Calculated properties

Q: What does HSE06 hybrid DFT give for tetragonal TiS (titanium sulfide) (I4_1md)?
A: The theoretical minimum direct band gap is 0.14 eV and the theoretical band gap in the presence of spin-orbit coupling is 0.00 eV.

Q: What does HSE06 hybrid DFT give for monoclinic Y2TeSeS (C2/m)?
A: The theoretical minimum direct band gap is 2.72 eV, the theoretical band gap in the presence of spin-orbit coupling is 2.42 eV and the theoretical direct band gap with SOC is 2.63 eV.

Task: estimate the HSE06 hybrid DFT result for monoclinic NaIrH2Cl8 (C2/m).
Answer: theoretical minimum direct band gap 1.29 eV

Q: What does r²SCAN+rVV10 give for monoclinic P2Te4O13 (P2_1/c)?
A: The theoretical minimum direct band gap is 3.67 eV and the theoretical band gap in the presence of spin-orbit coupling is 3.59 eV.

Q: What does HSE06 hybrid DFT give for BiTa2O6F (Imma)?
A: The theoretical minimum direct band gap is 3.81 eV, the theoretical band gap in the presence of spin-orbit coupling is 3.29 eV and the theoretical direct band gap with SOC is 3.31 eV.

Q: What does HSE06 hybrid DFT give for monoclinic C22H28F2O9 (C2)?
A: The theoretical minimum direct band gap is 5.00 eV and the theoretical band gap in the presence of spin-orbit coupling is 5.00 eV.

Q: What does r2SCAN meta-GGA give for tetragonal CdFePa2O8 (cadmium iron protactinium oxide) (I-4)?
A: The theoretical minimum direct band gap is 0.92 eV and the theoretical band gap in the presence of spin-orbit coupling is 0.77 eV.

Q: What does r²SCAN+U give for orthorhombic Na2CaVO(PO4)2 (Pnma)?
A: The theoretical minimum direct band gap is 2.40 eV.

Q: What does HSE06 hybrid DFT give for monoclinic Rb3Pr2HoTe6 (rubidium praseodymium holmium telluride) (C2/m) (remark: 4f levels left out)?
A: The theoretical minimum direct band gap is 2.49 eV.

Q: What does r²SCAN+U+rVV10 give for RbTiCl4 (C2/c)?
A: The theoretical minimum direct band gap is 1.59 eV.

Q: What does HSE06 hybrid DFT give for Fr4TcO5 (I4)?
A: The theoretical minimum direct band gap is 2.06 eV.

Task: estimate the r²SCAN+rVV10 result for C12H12CrO6 (R3c).
Answer: theoretical minimum direct band gap 3.69 eV

Task: estimate the r²SCAN+rVV10 result for LiH2F3 (Pnma).
Answer: theoretical minimum direct band gap 9.01 eV

Task: estimate the HSE06 hybrid DFT result for rhombohedral Li5NCl2 (R-3m).
Answer: theoretical minimum direct band gap 3.20 eV and theoretical band gap in the presence of spin-orbit coupling 3.12 eV

Task: estimate the HSE06 hybrid DFT result for triclinic C22H20B2F8N4 (P-1).
Answer: theoretical minimum direct band gap 3.57 eV and theoretical band gap in the presence of spin-orbit coupling 3.50 eV

Task: estimate the r2SCAN meta-GGA result for monoclinic AlVO4 (aluminum vanadium oxide) (P2/c).
Answer: theoretical minimum direct band gap 1.83 eV

Q: What does HSE06 hybrid DFT give for orthorhombic CsLi3Cl4 (cesium lithium chloride) (Cmcm)?
A: The theoretical minimum direct band gap is 6.77 eV and the theoretical band gap in the presence of spin-orbit coupling is 6.76 eV.

Task: estimate the HSE06 hybrid DFT result for KAgS2O7 (P-1).
Answer: theoretical minimum direct band gap 4.96 eV and theoretical band gap in the presence of spin-orbit coupling 4.91 eV

Task: estimate the HSE06 hybrid DFT result for trigonal PbPuRuO6 (lead plutonium ruthenium oxide) (P-31c).
Answer: theoretical minimum direct band gap 1.91 eV

Q: What does HSE06 hybrid DFT give for Cu2ICl3 (Pm)?
A: The theoretical minimum direct band gap is 1.45 eV.

Task: estimate the HSE06 hybrid DFT result for monoclinic C6N2Se2S2Cl2 (P2_1/c).
Answer: theoretical minimum direct band gap 1.19 eV and theoretical band gap in the presence of spin-orbit coupling 1.07 eV

Task: estimate the HSE06 hybrid DFT result for Ba3FeO4 (R-3c).
Answer: theoretical minimum direct band gap 3.33 eV

Task: estimate the HSE06 hybrid DFT result for orthorhombic BaBiS3 (barium bismuth sulfide) (P2_12_12_1).
Answer: theoretical minimum direct band gap 1.92 eV, theoretical band gap in the presence of spin-orbit coupling 1.15 eV and theoretical direct band gap with SOC 1.63 eV

Q: What does HSE06 hybrid DFT give for hexagonal AuVSe2 (gold vanadium selenide) (P6_3/mmc)?
A: The theoretical minimum direct band gap is 1.55 eV.